DFT results

With r2SCAN+rVV10, we obtain for P substituting for Se (site 1 of 3) in Nb2W2S5Se3 (space group P1) (1 in 6) a substitution energy E_sub of 1.42 eV.

With DFT-r2SCAN, we obtain for Fe replacing Co (FeCo) in CoPt6In (space group #47) (1 in 4) (remark: doubtful) a substitution energy E_sub of -0.77 eV.

Calculations on Ga replacing Al (GaAl) (site 1 of 3) in Sr2MgIn3Al4 (space group #115) (1 in 16) with DFT-PBEsol yield a substitution energy E_sub of -0.19 eV.

With DFT-PBEsol, we obtain for Pd replacing Rh (PdRh) in BaRh2In9 (space group #191) (1 in 4) a substitution energy E_sub of 0.27 eV.

With DFT-r2SCAN, we obtain for Bi replacing Sn (BiSn) in Cu2Sn (space group #129) (1 in 8) (remark: doubtful) a substitution energy E_sub of 0.48 eV.

Calculations on Si replacing Sn (SiSn) in IrSn (space group #164) (1 in 18) with DFT-PBEsol yield a substitution energy E_sub of -0.82 eV.

With WC, we obtain for N replacing C (NC) (site 2 of 4) in NbTi5C6 (space group #10) (1 in 24) (remark: doubtful: it includes the strain energy of another functional's geometry) a substitution energy E_sub of -2.53 eV.

With SevenNet-0 (machine-learned potential), we obtain for As substituting for O (site 1 of 2) in Cu4O3 (space group I41/amd) (1 in 12) a substitution energy E_sub of 3.17 eV.

Calculations on Sc replacing Zr (ScZr) in Zr4AuAs (space group #124) (1 in 16) with PET-MAD-S 1.6 (machine-learned potential) yield a substitution energy E_sub of -0.06 eV.

With DFT-r2SCAN, we obtain for P substituting for S in BaAu2SnS4 (space group I222) (1 in 16) a substitution energy E_sub of 1.61 eV.

With DFT-r2SCAN, we obtain for Ru substituting for Rh in La6RhCo (space group R-3) (1 in 4) a substitution energy E_sub of 0.73 eV.

Calculations on As replacing Al (AsAl) (site 2 of 3) in WAl5 (space group #182) (1 in 40) with MACE-MPA-0 (machine-learned potential) yield a substitution energy E_sub of 0.84 eV.

With PET-MAD-S 1.6 (machine-learned potential), we obtain for I replacing At (IAt) in francium astatide (space group #221) (1 in 16) a substitution energy E_sub of -0.52 eV.

Calculations on Nb replacing Ti (NbTi) in anti-CdI2-type dititanium oxide (1 in 18) with DFT-r2SCAN yield a substitution energy E_sub of 1.12 eV.

Calculations on Pb replacing Mg (PbMg) in MgPt5P (space group #123) (1 in 4) with DFT-HSE06 yield a substitution energy E_sub of 1.96 eV.

With DFT-HSE06, we obtain for Br replacing Se (BrSe) (next to 3 Mg and 3 Pb) in MgPbSe2 (space group #12) (1 in 16) (remark: doubtful: it includes the strain energy of another functional's geometry) a substitution energy E_sub of 0.57 eV.

With rVV10, we obtain for Mg substituting for Nb in 2H-NbSe2 (space group P63/mmc) (1 in 8) a substitution energy E_sub of 1.53 eV.

Calculations on Te replacing As (TeAs) (4-fold site) in Ca2AgCu4As3 (space group #21) (1 in 9) with r2SCAN+SOC (remark: doubtful: it includes the strain energy of another functional's geometry) yield a substitution energy E_sub of 0.13 eV.

With DFT-HSE06, we obtain for Sn replacing Al (SnAl) (site 2 of 2) in Ga4Al3As7 (space group #1) (1 in 6) (remark: doubtful) a substitution energy E_sub of 2.26 eV.

Calculations on Pd substituting for Pt (next to 4 Co and 8 Fe) in Fe4CoPt3 (space group C2/m) (1 in 12) with r2SCAN+rVV10 (remark: doubtful: the cells may differ in a second way, such as a distortion that only some of them made, so their differences needn't come from the stated change) yield a substitution energy E_sub of 0.31 eV.

Calculations on Au replacing Pt (AuPt) in Ca2PtSi (space group #160) (1 in 7) with DFT-PBEsol (remark: doubtful) yield a substitution energy E_sub of 0.84 eV.

With DFT-HSE06, we obtain for C replacing N (CN) (next to 2 Al, 3 In and 1 Sc) in ScIn2AlN4 (space group #10) (1 in 16) (remark: doubtful: it includes the strain energy of another functional's geometry) a substitution energy E_sub of 3.81 eV.

Calculations on Hg replacing Zn (HgZn) (site 5 of 5) in CdZn5Se4Te2 (space group #8) (1 in 15) with PET-MAD-S 1.6 (machine-learned potential) yield a substitution energy E_sub of 1.16 eV.

Calculations on Ga replacing Ge (GaGe) in SrMg6Ge2 (space group #123) (1 in 8) with BEEF-vdW yield a substitution energy E_sub of 0.17 eV.

With vdW-DF2, we obtain for Li substituting for Si in Co2FeSi (space group Fm-3m) (1 in 8) a substitution energy E_sub of -0.32 eV.

With WC, we obtain for S substituting for As (site 1 of 2) in In4NAs3 (space group Amm2) (1 in 12) (remark: doubtful: it includes the strain energy of another functional's geometry) a substitution energy E_sub of -1.25 eV.

With DFT-r2SCAN, we obtain for Ta replacing Nb (TaNb) (site 1 of 2) in Hf2Nb3C5 (space group #12) (1 in 9) a substitution energy E_sub of -0.20 eV.

With MACE-MPA-0 (machine-learned potential), we obtain for Lu replacing Y (LuY) in YFeC (space group #131) (1 in 8) a substitution energy E_sub of -0.16 eV.

Calculations on Cd replacing Mg (CdMg) (site 3 of 3) in Ba2Mg4Sn3Ge (space group #21) (1 in 12) with DFT-PBEsol yield a substitution energy E_sub of 0.17 eV.

Calculations on W substituting for Ta in SbTaO4 (space group Pnna) (1 in 8) with DFT-PBEsol yield a substitution energy E_sub of 3.27 eV.

With DFT-PBEsol, we obtain for a substitutional Cu atom (CuAg) in hcp silver (space group #194) (1 in 36) a substitution energy E_sub of 0.38 eV.

Calculations on Cd replacing Ga (CdGa) (site 4 of 6) in Ga6N3P2As (space group #6) (1 in 12) with DFT-PBEsol yield a substitution energy E_sub of 1.51 eV.